DFT results

With DFT-PBEsol, we obtain for Pt2Fe3Re3 (space group Amm2) (-3% uniaxial strain parallel to [001]) a volume of 13 Å³/atom.
With optB88-vdW, we obtain for BiSnBr (space group P3m1) a volume of 35 Å³/atom.
With MACE-MPA-0 (machine-learned potential), we obtain for InAgPdCu (space group F-43m) a volume of 17 Å³/atom.
Calculations on B1 BaSe with vdW-DF2 yield a computed smallest direct gap of 2.750 eV. In the lab, it shows a smallest direct gap of 3.66 eV (NaCl type, single crystal, 2 K, direct gap at X point).
Calculations on Ruddlesden–Popper Nb2SrLi2O7 (space group I4/mmm) with DFT-PBEsol yield a computed band gap of 1.6 eV.
With DFT-PBEsol, we obtain for Co3Rh3ScP4 (space group Pm) (-2.4% uniaxial strain parallel to [010]) a density of states within about 0.4 eV of the Fermi level of 0.593 states/eV per atom, an energy relative to the unstrained cell of 5.245 meV/atom and a uniaxial stress, positive in tension of -5.455 GPa.
With DFT-PBE, we obtain for MoTiGe (space group R3m) a formation energy of 0.1 eV/atom.
With SevenNet-0 (machine-learned potential), we obtain for AlIn5N3As3 (space group Cm) (+0.75% uniaxial strain parallel to [010]) an energy relative to the unstrained cell of 0.160 meV/atom and a uniaxial stress, positive in tension of 0.329 GPa.
Calculations on Zn3H4O5 (space group P-3m1) with MACE-MPA-0+D3(BJ) (machine-learned potential) yield a volume of 9 Å³/atom.
With DFT-PBEsol, we obtain for Sr2HfTiO6 (space group Amm2) (+1.2% uniaxial strain along [100]) an electron effective mass of 2.17 m_e.
Calculations on AgCaAs (space group P-62m) (+1.6% (0001) biaxial strain) with PET-MAD-S 1.6 (machine-learned potential) yield an energy relative to the unstrained cell of 4.039 meV/atom and a mean in-plane stress, positive in tension of 1.823 GPa.
With MACE-MPA-0 (machine-learned potential), we obtain for Co3Fe (space group Cmmm) (+1.5% uniaxial strain parallel to [001]) a volume of 11 Å³/atom.
Calculations on rutile (TiO2) (at 3 GPa) with GFN1-xTB (tight binding) yield an electron effective mass of 1.11 m_e. Measurements on TiO2 (anatase, I41/amd) at ambient pressure find an electron mass of 1 m_e (smallest effective mass, slightly oxygen-deficient).
With DFT-PBEsol, we obtain for Ta2SrBa3O9 (space group P6_3/mmc) a formation energy of -3.1 eV/atom.
Calculations on Zr2SrBaO6 (space group Amm2) (input geometry with Cm symmetry) with revPBE yield an energy relative to the Amm2 structure of 0.00 meV/atom.
Calculations on α-LiH2N (-3% (110) biaxial strain) with HSE06@PBE yield a computed smallest direct gap of 5.138 eV.